- Zr2TiGeO8 (Cm, No. 8), substitutional nitrogen impurity at the oxygen site (site 6 of 8), x_N = 12.5%: revPBE net spin moment of the cell 1 μB, largest spin moment on one atom 0.650 μB
- Mg2Zn2SeTe3 (Pm), Sb substituting for Te (site 3 of 3), under +2% of biaxial strain in the (001) plane ({0001} on the underlying hexagonal axes), 1 in 12: PBEsol (remark: doubtful) net spin moment of the cell 0.232 μB, largest spin moment on one atom 0.048 μB
- Ba3Ti2O7 (Fmm2, No. 42), substitutional nitrogen impurity at the oxygen site (site 3 of 3), 1 out of 14: PBEsol net spin moment of the cell 1 μB, largest spin moment on one atom 0.606 μB
- BaSrTi2O6 (BST50) (I4mm, No. 107), substitutional nitrogen impurity at the oxygen site (6-fold site), 1 out of 18: PBE+U net spin moment of the cell 1 μB, largest spin moment on one atom 0.625 μB
- Sn4S7Se (R3m), P substituting for S (site 2 of 3), 1 in 14: TPSS (remark: doubtful) net spin moment of the cell 1 μB, largest spin moment on one atom 0.227 μB
- wurtzite AlN (P63mc), neutral Al vacancy, under -0.5% of biaxial strain in the (0001) plane, 36-atom cell: PBEsol+D3 net spin moment of the cell 3 μB, largest spin moment on one atom 0.615 μB
- Cd2TiSnO6 (R3, No. 146), neutral cadmium vacancy defect (site 1 of 2), supercell of 40 atoms: r2SCAN net spin moment of the cell 2 μB, largest spin moment on one atom 0.367 μB
- CdZnO2 (P3m1, No. 156), substitutional nitrogen impurity at the oxygen site (site 2 of 8), x_N = 4.17%: r2SCAN (remark: doubtful: the moment doesn't fit the electron count, so bands are partly filled on this k-mesh) net spin moment of the cell 1.119 μB, largest spin moment on one atom 0.479 μB
- Mg3TeO6 (R-3), N substituting for O (site 1 of 2), 1 in 24: PBEsol net spin moment of the cell 1 μB
- Ge3Si3N8 (P-6, No. 174), substitutional antimony impurity at the germanium site, 1 out of 6: PBEsol (remark: doubtful) net spin moment of the cell 0.500 μB, largest spin moment on one atom 0.090 μB
- Si2N2O (Cmc21), S substituting for N, 1 in 12: optB88-vdW net spin moment of the cell 1 μB, largest spin moment on one atom 0.467 μB
- HfTi3O8 (Pm, No. 6), substitutional phosphorus impurity at the oxygen site (site 5 of 8), 1 out of 16: PBEsol net spin moment of the cell 0.998 μB, largest spin moment on one atom 0.311 μB
- cristobalite-type boron phosphate (I-4, No. 82), neutral phosphorus vacancy defect, supercell of 30 atoms: PBEsol net spin moment of the cell 1 μB, largest spin moment on one atom 0.194 μB
- HfZr2TiO8 (Pm), N substituting for O (site 6 of 8), 1 in 16: PBEsol (remark: doubtful) net spin moment of the cell 1 μB, largest spin moment on one atom 0.523 μB
- Na3Cl2I (P-3m1, No. 164), substitutional tellurium impurity at the iodine site, +2.4% biaxial strain in the (0001) plane (indexed on the ordered cell), 1 in 4: PBE (remark: doubtful: the moment doesn't fit the electron count, so bands are partly filled on this k-mesh) net spin moment of the cell 0.777 μB, largest spin moment on one atom 0.308 μB
- SnPtS4 (P-3m1, No. 164), substitutional antimony impurity at the platinum site, 1 out of 4: HSE06 (remark: doubtful) net spin moment of the cell 0.993 μB
- Sn3GeO8 (Pmm2), neutral Sn vacancy (site 6 of 6), 24-atom cell: PW91 net spin moment of the cell 3.995 μB, largest spin moment on one atom 0.452 μB
- Hf3S4Se2 (P-3m1, No. 164), substitutional phosphorus impurity at the selenium site, 1 out of 8: LDA (remark: doubtful) net spin moment of the cell 0.330 μB, largest spin moment on one atom 0.092 μB
- Mg3PAs (Pmm2, No. 25), neutral arsenic vacancy defect, supercell of 30 atoms: PBE+D3 (remark: doubtful: a missing or small moment may come from starting with too little spin, or none) net spin moment of the cell 0.000 μB, largest spin moment on one atom 0.000 μB
- zinc-blende ZnO, substitutional nitrogen impurity at the oxygen site, x_N = 6.25%: r2SCAN net spin moment of the cell 1 μB, largest spin moment on one atom 0.298 μB
- MgCrO4 (Cmcm), neutral Mg-on-Cr antisite, 36-atom cell: PBEsol net spin moment of the cell 2 μB, largest spin moment on one atom 0.313 μB
- Pb2HfTiO6 (P4mm, No. 99), substitutional gallium impurity at the lead site, 1 out of 6: r2SCAN net spin moment of the cell 1 μB, largest spin moment on one atom 0.151 μB
- ScAlN2 (R3m, No. 160), substitutional carbon impurity at the nitrogen site (next to 3 Al and 1 Sc), 1 out of 14: r2SCAN net spin moment of the cell 1 μB, largest spin moment on one atom 0.377 μB
- tetragonal tungsten(VI) oxide (P4/nmm, No. 129), neutral oxygen self-interstitial, supercell of 32 atoms: PBEsol net spin moment of the cell 2.01 μB
- KLi4NbO5 (P-1, No. 2), neutral lithium on the niobium site, supercell of 44 atoms: r2SCAN net spin moment of the cell 4 μB, largest spin moment on one atom 0.743 μB
- Mo2S2SeTe (P3m1, No. 156), neutral molybdenum vacancy defect (next to 3 S and 3 Se), supercell of 24 atoms: r²SCAN+D3(BJ) (remark: doubtful) net spin moment of the cell 0.443 μB, largest spin moment on one atom 0.218 μB
- CaFCl (P6_3/mmc, No. 194), neutral calcium vacancy defect, supercell of 24 atoms: PBE+D3 net spin moment of the cell 1.942 μB, largest spin moment on one atom 0.188 μB
- TiPI (P3m1, No. 156), substitutional selenium impurity at the phosphorus site, 1 out of 9: PBE+D3(BJ) net spin moment of the cell 1 μB, largest spin moment on one atom 0.117 μB
- SrMg2As2 (P-3m1, No. 164), substitutional indium impurity at the magnesium site, ε_biaxial = -3%, strain plane (0001) in the ordered-cell basis, In doping level 25%: PBE+D3(BJ) (remark: doubtful: the moment doesn't fit the electron count, so bands are partly filled on this k-mesh) net spin moment of the cell 0.526 μB, largest spin moment on one atom 0.046 μB
- YScInN3 (Cm, No. 8), substitutional carbon impurity at the nitrogen site (site 2 of 6), 1 out of 12: r2SCAN net spin moment of the cell 1.001 μB, largest spin moment on one atom 0.270 μB
- TlSbO2 (P4mm, No. 99), substitutional zinc impurity at the thallium site, ε_biaxial = -2.25%, strain plane (001) in the ordered-cell basis, Zn doping level 25%: optB88-vdW (remark: doubtful: the moment doesn't fit the electron count, so bands are partly filled on this k-mesh) net spin moment of the cell 0.616 μB, largest spin moment on one atom 0.183 μB
- AsSbSTe2, neutral sulfur on the arsenic site in a sheet, supercell of 35 atoms at an in-plane biaxial strain of +1.5%: PBE (remark: doubtful) net spin moment of the cell 0.333 μB, largest spin moment on one atom 0.061 μB